Simulation summary

formula	space group	system	functional	remark	result
zirconium cobalt boride Zr$_2$Co$_6$B	Fm-3m	neutral antisite Zr on the Co sublattice, 36-atom cell	r2SCAN	-	mean density of states in a window of roughly ±0.4 eV centred on E$_F$ 0.455 states/eV per atom; spin polarization P close to the Fermi level -25.44 %; net spin magnetic moment per cell 11.51 μB; largest on-site spin moment 1.054 μB
(001)-oriented Mn$_2$CuAs$_2$O$_8$ surface	P-1	12.3 Å film	HSE12	-	electron affinity χ 3.95 eV
CaSn4Se6	-	(100) film, about 9 Å thick (on the ordered crystal's own axes)	HSE06	-	mean density of states in a window of roughly ±0.2 eV centred on E$_F$ 0.283 states/eV per atom
6H-barium metatitanate	-	Ru at the Ti position (site 1 of 2), 1 in 6	WC	-	net spin magnetic moment per cell 2 μB; largest on-site spin moment 1.280 μB
hafnium iridium aluminum silicide Hf$_3$IrAl$_3$Si$_2$	P31m	Sb at the Si position, 1 in 6	r2SCAN	-	a 6.672 Å; unit-cell parameter c 3.954 Å; mean distance between the dopant and its 9 nearest neighbours 2.870 Å; per-atom volume change ΔV/V$_0$ 2.903 %
strontium gold arsenide Sr$_8$AuAs$_5$	I-4	La at the Sr position (site 2 of 2), 1 in 16	TASK	-	net spin magnetic moment per cell 0.980 μB
C15 TiCo$_2$	Fd-3m	-	LDA+SOC	-	mean density of states in a window of roughly ±0.4 eV centred on E$_F$ 1.425 states/eV per atom
barium calcium sulfide Ba$_2$CaS$_3$	Immm	-	LDA	doubtful	conduction-band effective mass 0.41 m_e
In$_5$GaTeSe$_5$	Cm	-	rVV10	-	G$_{VRH}$ 13.02 GPa; aggregate Young's modulus Y (VRH) 33.60 GPa; polycrystalline Poisson's ratio ν (Hill average) 0.290
K$_2$PtIBr$_3$	Amm2	-	PBEsol	doubtful	reciprocal of the direction-averaged inverse hole effective mass 2.192 m_e
TiNb$_7$ intermetallic	I4/mmm	Zr at the Nb position (site 1 of 3), 1 in 28	r2SCAN	-	a 4.681 Å; unit-cell parameter c 13.18 Å; mean distance between the dopant and its 8 nearest neighbours 2.934 Å; per-atom volume change ΔV/V$_0$ 0.825 %
barium nickel germanide BaNiGe	Cmce	(001) surface plane, 3.9 Å film	optPBE-vdW	-	ionization energy 4.32 eV
Ba$_4$Mo$_2$SO$_7$	C2/m	-	r2SCAN	-	volume 16.8 Å^3/atom
Zr4SnPN2	P-6m2	(11-20) surface, 6.7 Å film	PBEsol	-	workfunction 3.47 eV
FePt$_2$ intermetallic	P-62m	(10-10) surface plane, 6.4 Å film	HSE06	-	mean density of states in a window of roughly ±0.2 eV centred on E$_F$ 0.391 states/eV per atom; spin polarization P close to the Fermi level -37.88 %; largest on-site spin moment 3.739 μB
cesium copper cadmium selenide CsCuCdSe$_2$	C2/m	neutral Cd vacancy defect, 30-atom cell, from the pure elements	LDA	doubtful: it includes the strain energy of another functional's geometry	formation energy E$_f$ 1.57 eV